Calculated properties

Re2V2S3Te5 (space group P3m1, No. 156) was studied in rVV10 (remark: doubtful), where its magnetic moment per atom equals 0.2 Bohr magnetons per atom. SrCo2NiF8 (space group P2/m) was studied in MACE-MPA-0 (machine-learned potential) (remark: not the ground state; doubtful), where its bulk modulus B equals 80 GPa. Within rVV10, AtIBr2 (space group Cmc21, No. 36) is found to have a lattice parameter along the a axis of 7.421 angstrom, a unit-cell edge length b of 9.379 angstrom, a c-axis lattice parameter of 9.029 angstrom, a volumetric mass density of 5.250 g/cm3, a mean nearest-neighbor separation of 2.833 angstrom and a minimum first-shell coordination distance d_min of At of 2.842 angstrom. Within TPSS, the Mo-Rh-Pt compound MoRh2Pt (space group Pmm2, No. 25) (+2.25% strain along [010], no Poisson relaxation) is found to have a N(E) within ~0.2 eV of EF of 1.111 states/eV per atom and an average electron speed at the Fermi level of 3.468 10⁵ m/s.